| crystal | symmetry | case | theory | remark | result |
|---|---|---|---|---|---|
| LuPm15Se8O48 | P1 | - | r2SCAN | 4f moments left out | magnetic moment per atom 0.00 μB/atom |
| Sn3Ti16CuO40 | P1 | - | r2SCAN | - | atomic volume 10.7 Å3/atom |
| La2CaSb2 | I4/mmm | (001)-oriented surface | r2SCAN | on the La side of (001), with the saddle 0.15 eV below the gas | r²SCAN barrier height Eb for dissociative chemisorption of gaseous H2O 0.00 eV |
| MgCdZn2Te4 | I-4 | - | DD-RSH-CAM with spin-orbit coupling | - | theoretical DD-RSH-CAM direct–fundamental gap difference Eg,dir − Eg 0.00 eV |